Crystal	Symmetry	Case	Functional	V/N [Å³ per atom]
In2GaAs3	I-4m2	-1.2% biaxial strain in the (001) plane	PBE+D4	26.5